Computed values

crystal  space group  case  method  remark  result
Mg<sub>2</sub>Cd<sub>4</sub>S<sub>3</sub>Se<sub>3</sub>  P3m1  (0001)-plane biaxial strain: +2%  PET-MAD-S 1.6 (machine-learned potential)  -  energy relative to the unstrained cell 5.534 meV/atom; mean in-plane stress, positive in tension 1.662 GPa
SnGe<sub>6</sub>C  P3m1  +2.25% [0001] uniaxial strain, lateral dimensions fixed  MACE-MPA-0 (machine-learned potential)  -  energy relative to the unstrained cell 3.757 meV/atom; uniaxial stress, positive in tension 2.385 GPa
indium oxide (In<sub>2</sub>O<sub>3</sub>)  R-3  sheared by +2.25% between the [11-20] and [1-100] axes  DFT (r2SCAN)  -  energy relative to the unstrained cell 1.675 meV/atom; shear stress 1.773 GPa
SrPdO<sub>3</sub>  C2/m  +2% equibiaxial strain in (010), other strain components zero  DFT-LDA  -  energy relative to the unstrained cell 8.708 meV/atom; mean in-plane stress, positive in tension 5.161 GPa
cubic copper nitride  -  +1.5% uniaxial strain parallel to [111]  r2SCAN+rVV10  -  energy relative to the unstrained cell 0.529 meV/atom; uniaxial stress, positive in tension 0.853 GPa
calcium stannate (CaSnO<sub>3</sub>)  Cmcm  -1% uniaxial strain parallel to [100]  DFT (r2SCAN)  -  energy relative to the unstrained cell 1.336 meV/atom; uniaxial stress, positive in tension -3.530 GPa
Sn<sub>2</sub>GeSe<sub>3</sub>  P3m1  (11-20)-plane biaxial strain: +1.6%  DFT (PBEsol)  -  energy relative to the unstrained cell 3.419 meV/atom; mean in-plane stress, positive in tension 1.321 GPa
CdSnAs2  P-4m2  -1.2% biaxial strain in the (001) plane  DFT (r2SCAN)  doubtful: two programs disagree under PBEsol  energy relative to the unstrained cell 2.000 meV/atom; mean in-plane stress, positive in tension -0.902 GPa
LiLa<sub>2</sub>AuO<sub>2</sub>Te<sub>2</sub>  P-4m2  +1.5% equibiaxial strain in (001), other strain components zero  r2SCAN+D3(BJ)  -  energy relative to the unstrained cell 5.226 meV/atom; mean in-plane stress, positive in tension 2.525 GPa
SrSeO4  I41/a  -2.25% biaxial strain in the (001) plane, other dimensions held  vdW-DF-cx  -  energy relative to the unstrained cell 8.957 meV/atom; mean in-plane stress, positive in tension -4.806 GPa
MgCdHg<sub>2</sub>Se<sub>4</sub>  I-42m  +0.8% uniaxial strain parallel to [100]  DFT (r2SCAN)  -  energy relative to the unstrained cell 0.138 meV/atom; uniaxial stress, positive in tension 0.195 GPa
brookite TiO2  Pbca  +4.5% shear strain between [100] and [001]  CHGNet 0.3.0 (machine-learned potential)  -  energy relative to the unstrained cell 4.532 meV/atom; shear stress 2.997 GPa
Au<sub>2</sub>CuSn  R3m  (10-10)-plane biaxial strain: -1.5%  hybrid DFT (HSE06)  doubtful  energy relative to the unstrained cell 0.726 meV/atom
AgCu<sub>2</sub>AsTe<sub>4</sub>  I-42m  +1.6% equibiaxial strain in (001), other strain components zero  PET-OMAD-S (machine-learned potential)  -  energy relative to the unstrained cell 4.920 meV/atom; mean in-plane stress, positive in tension 1.730 GPa
LiCd<sub>2</sub>GaS<sub>4</sub>  I-42m  +3% equibiaxial strain in (001), other strain components zero  DFT (PBEsol)  -  energy relative to the unstrained cell 12.69 meV/atom; mean in-plane stress, positive in tension 2.863 GPa
ferroelectric lithium niobate  R3c  +1% equibiaxial strain in (11-20), other strain components zero  DFT (PBEsol)  -  energy relative to the unstrained cell 1.814 meV/atom; mean in-plane stress, positive in tension 2.691 GPa
InAl<sub>2</sub>P<sub>2</sub>As  I-4m2  -2.4% uniaxial strain parallel to [110]  GFN1-xTB (tight binding)  -  energy relative to the unstrained cell 2.251 meV/atom; uniaxial stress, positive in tension -1.280 GPa
beta-gallium(III) selenide  Cc  (010)-plane biaxial strain: +4.5%  DFT (PBEsol)  -  energy relative to the unstrained cell 23.24 meV/atom; mean in-plane stress, positive in tension 3.139 GPa
CsRb<sub>2</sub>KH<sub>4</sub>  P4/mmm  (001)-plane biaxial strain: -1.5%  PET-OMat-S (machine-learned potential)  -  energy relative to the unstrained cell 1.135 meV/atom; mean in-plane stress, positive in tension -0.442 GPa
TaNbAsP  Pc  +0.5% biaxial strain in the (010) plane  SOGGA  -  energy relative to the unstrained cell 1.043 meV/atom; mean in-plane stress, positive in tension 2.261 GPa
wurtzite beryllium telluride  -  (11-20)-plane biaxial strain: +0.75%  DFT (PBEsol)  -  energy relative to the unstrained cell 0.866 meV/atom; mean in-plane stress, positive in tension 1.015 GPa
Sr2AsCl  R-3m  +3% biaxial strain in the (0001) plane, other dimensions held  DFT-LDA  -  energy relative to the unstrained cell 13.95 meV/atom; mean in-plane stress, positive in tension 2.535 GPa
Hg2SSe4TeZn4  C2  under +3.6% shear between [100] and [010]  DFT (r2SCAN)  -  energy relative to the unstrained cell 3.159 meV/atom; shear stress 1.120 GPa
La<sub>5</sub>Ag  P4/mmm  (110)-plane biaxial strain: +2%  PET-OMat-S (machine-learned potential)  -  energy relative to the unstrained cell 3.728 meV/atom; mean in-plane stress, positive in tension 0.865 GPa